{"formula": "CH3SH bound to a Ge homodimer on the silicon (100) surface at an applied strain of −2%", "xc": "CCSD(T) embedded in MP2", "Eb (intact molecule) [eV]": 0.887, "hydrogen transfer barrier [eV]": 0.317, "binding energy for dissociative adsorption [eV]": 2.39, "E_tot(intact adsorbate) − E_tot(dissociated adsorbate) [eV]": 1.50}